Simulation summary

1. initially clean asymmetric-dimer Si(100)-p(2×2) with HBr added to a coverage of 3.4 × 10¹⁴ cm⁻², recoil ejection of SiBr from the surface, recoil: 19.03 eV to whole SiBr, direction: outward normal, Si-Si bonds to surface: 3, depth of group's Si below highest atom: 2.07 Å, cell: 1.18 nm², temperature: 0 K, one trajectory: r2SCAN molecular dynamics attractive force drawing SiBr back to the surface after 72.39 fs 1.54 eV/Å, attractive force drawing SiBr back to the surface after 84.35 fs 1.27 eV/Å, attractive force drawing SiBr back to the surface after 96.89 fs 0.89 eV/Å, attractive force drawing SiBr back to the surface after 109.94 fs 0.56 eV/Å, attractive force drawing SiBr back to the surface after 123.14 fs 0.20 eV/Å